{"compound": "diamond cubic Si", "space_group": "Fd-3m", "system": "Al–B defect pair (Al_Si–B_Si), charge -1, spin 1/2, about C3v symmetry, nucleus: Si with 1 B at 2.04 Å and 3 Si at 2.39 to 2.40 Å, 2.04 Å from the atom with the most spin, mean of 3 alike", "method": "PBEsol on HSE06 geometries", "remark": "probably depends on the cell's size; rough, as it's sensitive to the k-mesh; the isotropic part lacks core polarization", "A_iso(²⁹Si) [MHz]": 4.75, "b(²⁹Si) (A∥ = a + 2b) [MHz]": -1.48}